Computed values

With hybrid DFT (HSE06), we obtain for Cd on the In site in La-Rh-In compound La4RhIn in C2/c (1 of 4 replaced) a substitution energy E_sub of 0.66 eV.
Calculations on TiP in I41md with PET-OMat-S (machine-learned potential) yield an atomic volume of 15.5 Å^3/atom.
With r2SCAN+SOC, we obtain for the (110) surface plane of Zr2TiNbN4 (zirconium titanium niobium nitride) in P4mm (11.1 Å thick film) a work function of 2.44 eV.
With OFR2, we obtain for the neutral Ag vacancy (site 2 of 6) in Ag-In-Bi compound Ag15In4Bi in P4/mmm (40-atom simulation cell, with respect to the elemental phases) (remark: doubtful: it includes the strain energy of another functional's geometry) a ΔE_f of 0.62 eV.
Calculations on Ag substituting for Si in Fe5B2Si in I4/mcm (1 in 4) with r2SCAN+rVV10 yield a density of states within about 0.4 eV of the Fermi energy of 0.496 states/eV per atom, a degree of spin polarisation around E_F of -35.20 %, a cell spin magnetic moment of 46.28 μ_B and a largest local magnetic moment (spin contribution) of 2.642 μ_B.
Calculations on Co3AgPd2Sb6 in R-3 with DFT (LDA) (remark: doubtful: it includes the strain energy of another functional's geometry) yield a ΔH_mix relative to CoPdSb2 (P-3m1) and CoAgSb2 (P-3m1) of 4.817 meV/atom.
Calculations on the Zr-Pd-Zn compound Zr3PdZn8 in Cm with DFT (r2SCAN) yield an a-axis length of 8.862 Å, a unit cell dimension b of 5.116 Å and a unit-cell parameter c of 8.857 Å.
Calculations on the hexagonal TbH3O3 (0001) surface (8.8 Å thick film) with DFT-PBEsol yield a slab thickness d between the centres of the outermost atoms of 8.401 Å and a minimum interatomic distance of 0.973 Å.
With DFT (r2SCAN), we obtain for S on the O site in 2H delafossite copper aluminum dioxide (1 of 16 replaced) (remark: doubtful) a substitution energy E_sub of 5.00 eV.
With r2SCAN+SOC, we obtain for a neutral interstitial N atom in Mg-Au-Cu compound MgAuCu2 in P4/mmm (32-atom simulation cell, with respect to the elemental phases) a ΔE_f of 0.62 eV.
With PET-OMat-S (machine-learned potential), we obtain for the neutral Cu vacancy (next to 6 Al, 3 Cu and 1 Ru) in Ru-Cu-Al compound RuCu4Al5 in Cm (30-atom simulation cell, with respect to the elemental phases) a ΔE_f of 1.32 eV.
Calculations on the Mg-Pt-Zn compound MgPt5Zn4 in P4/mmm with DFT-PBEsol yield an enthalpy of formation of -0.62 eV per atom.
Calculations on the neutral Mo vacancy (site 1 of 4) in Mo4C3 (molybdenum carbide) in R3m (supercell of 28 atoms) with DFT (r2SCAN) yield a density of states within about 0.4 eV of the Fermi energy of 0.535 states/eV per atom.
With hybrid DFT (HSE06), we obtain for a neutral Mo vacancy in Ta3Mo2 in R-3m (35-atom cell) a density of states within about 0.4 eV of the Fermi energy of 0.619 states/eV per atom.
Calculations on Cs2NaCrF6 in Fm-3m with LDA+U yield a largest local magnetic moment (spin contribution) of 2.811 μ_B.
Calculations on Br substituting for S (site 1 of 3) in Pt4S4SeTe3 in Cm (1 in 12) with hybrid DFT (HSE06) yield a calculated occupied-unoccupied gap of 0.000 eV.